First-principles data

With r²SCAN, we obtain for S-for-Al substitution at the Σ5 (310)[001] symmetric tilt grain boundary in RuAl of CsCl type (substituting for Al 2.5 Å from the boundary plane, one solute atom per 0.84 nm²) (remark: not checked against measurements) a segregation energy from substitutional solution in the RuAl bulk (negative when the solute is bound) of -0.79 eV.